* Mo(C2H4)F5 adsorbate on Mo(110): rev-vdW-DF2 (remark: some starts fell apart, so it may be short-lived) intramolecular C–C bond length of the adsorbed species 1.50 Å, maximum Mo–F bond distance in the adsorbate 2.10 Å
* O vacancy with added 2 H near the interface of amorphous HfO2 on monolayer WSe2, in the amorphous HfO2, 2.0 Å away from interface 1: HISS (remark: one site in one model; the defect moves or rebonds away from this site; includes a wider rearrangement of the stack; a lower structure may be missing; the passivant doesn't stay bonded at the defect; a nearby site is lower; a lower state of another sort isn't counted; an unsure charge correction; not checked against measurements) binding energy (positive if bound) relative to 2 free H atoms (Fermi level at the VBM of monolayer WSe2) 6.43 eV
* bare W(110), reaction Hf(MeCp)2Me(OMe) → Hf(MeCp)2(OMe)* + Me* (Hf(MeCp)2Me(OMe) = methoxo(methyl)bis(methylcyclopentadienyl)hafnium), 1.13 nm² cell: r2SCAN+rVV10 (remark: crowded by its periodic images; the saddle may be that of another motion) Bader charge on the reacting Hf atom in the transition state 1.96 e, Bader charge on the reacting C atom in the transition state -0.51 e
* decomposition of adsorbed HI to H and I adatoms on Si-terminated tetragonal-phase MoSi2(112) already carrying 14.5 O adatoms per square nanometer, 1.24 nm² surface supercell: RPBE//rev-vdW-DF2 (remark: the surface itself rearranges; the layer has a lower arrangement that the search missed; may include a further rebuilding of the surface) ETS − EIS, with the adsorbed reactant as initial state 0.21 eV